Simulation summary

monoclinic Ga$_2$O$_3$, Tc atom occupying a Ga lattice site, charge +2, spin 1, on the Ga site with 6 O at a mean 2.00 Å, about C1 symmetry, nucleus: Tc with 6 O at 1.84 to 2.05 Å, part of the defect and with the most spin by r²SCAN on HSE06 geometries (remark: not checked against measurements) -> e²qQ/h of ⁹⁹Tc 33.6 MHz